Calculated properties

Task: estimate the PBE result for a neutral In-on-Al antisite (site 1 of 3) in In2Al3Sb5 (P1) (30-atom cell).
Answer: computed maximum gap around the Fermi energy 0.325 eV and computed HOMO-LUMO energy gap ΔEHL 0.325 eV

Q: What does HSE06@PBE give for the neutral S vacancy (V_{S}) (next to 1 Bi and 2 Sb) in a sheet of BiSb3S3Te3 (20-atom supercell)?
A: The computed maximum gap around the Fermi energy is 0.540 eV and the computed HOMO-LUMO energy gap ΔEHL is 0.260 eV.

Task: estimate the PBE0 result for Pb substituting for Sn in Sr2SnS4 (Ama2) (1 in 4).
Answer: computed maximum gap around the Fermi energy 3.547 eV and computed HOMO-LUMO energy gap ΔEHL 3.547 eV

Q: What does B3LYP give for a neutral In-on-Ga antisite (next to 3 As and 1 P) in In2GaPAs2 (P1) (24-atom cell)?
A: The computed maximum gap around the Fermi energy is 0.862 eV and the computed HOMO-LUMO energy gap ΔEHL is 0.862 eV.

Task: estimate the RPBE result for a neutral Ga self-interstitial (Ga_{i}) in 2H-gallium(III) arsenide (36-atom supercell).
Answer: computed maximum gap around the Fermi energy 0.686 eV and computed HOMO-LUMO energy gap ΔEHL 0.000 eV
Measurements on undoped GaAs (phase not stated) find a band gap of 1.42 eV (298 K, direct, intrinsic).

Task: estimate the PBE result for the neutral Sb vacancy (V_{Sb}) in Na3As-type sodium antimonide (24-atom supercell) (remark: doubtful: the moment doesn't fit the electron count, so bands are partly filled on this k-mesh).
Answer: computed maximum gap around the Fermi energy 0.521 eV and computed HOMO-LUMO energy gap ΔEHL 0.000 eV
As measured, Na3Sb (hexagonal, P63/mmc) has a band gap of 1.1 eV (n-type photocathode).

Task: estimate the r²SCAN+D3(BJ)-ATM result for gallium aluminum arsenide (Ga3AlAs4) (P-4m2) (biaxially strained by +1% in the (001) plane).
Answer: computed maximum gap around the Fermi energy 1.103 eV and computed HOMO-LUMO energy gap ΔEHL 1.103 eV
Experiment gives Ga0.75Al0.25As (alloy, F-43m) a band gap of 1.81 eV (film, 300 K, direct, reflectivity).

Task: estimate the PBEsol result for a Br dopant on a Se site (Br_{Se}) (9-fold site) in sodium lithium copper selenide (NaLiCu2Se2) (P4mm) (12.5% Br doping).
Answer: computed maximum gap around the Fermi energy 0.254 eV and computed HOMO-LUMO energy gap ΔEHL 0.000 eV

Q: What does HSE06@PBE give for a Bi dopant on a La site (Bi_{La}) in lanthanum platinum oxide (La2Pt2O7) (Fd-3m) (substituted fraction x = 1/8)?
A: The computed maximum gap around the Fermi energy is 2.099 eV and the computed HOMO-LUMO energy gap ΔEHL is 2.099 eV.

Q: What does r²SCAN give for Al6P5As (Pm)?
A: The computed maximum gap around the Fermi energy is 1.726 eV and the computed HOMO-LUMO energy gap ΔEHL is 1.726 eV.

Q: What does PBE give for a N dopant on an O site (N_{O}) (site 4 of 4) in barium strontium hafnium oxide (Ba2SrHf3O9) (Cmmm) (substituted fraction x = 1/18)?
A: The computed maximum gap around the Fermi energy is 2.296 eV and the computed HOMO-LUMO energy gap ΔEHL is 0.666 eV.

Q: What does PBE0 give for Al3AsSb2 (P3m1)?
A: The computed maximum gap around the Fermi energy is 1.598 eV and the computed HOMO-LUMO energy gap ΔEHL is 1.598 eV.